DFT results

DFT (LDA) predicts that a sheet of Ga4Se3S (C2/m) (1 layer) (remark: doubtful) has an electron affinity (EA) of 3.96 eV. r²SCAN+SOC predicts that NbRuCu (No. 107) has a mean density of states in a window of roughly ±0.4 eV centred on EF of 0.620 states/eV per atom. PET-OMAD-S (machine-learned potential) gives Ga4NbVP2O16 (I-4) a shear sound speed (polycrystalline) of 2.184 km s⁻¹ and a θD from elastic constants of 275.2 K. MACE-MPA-0 (machine-learned potential) gives Pb substituting for Ag in PtAg (Pmmn) (1 in 16) a substitution energy E_sub of 0.25 eV. DFT (LDA) predicts that Hf2FePdSb2 (I-42d) has a calculated bandgap of 0.86 eV. DFT-r2SCAN gives the (001) surface of WSTe (F-43m) (5.1 Å film) a γ_surf of 0.49 J/m². DFT-PBEsol predicts that Ca3Ga2O6 (No. 139) has a ΔHf of -2.51 eV/atom. DFT-HSE06 predicts that Pd2AgSb (Fm-3m) has a calculated bandgap of 0.00 eV.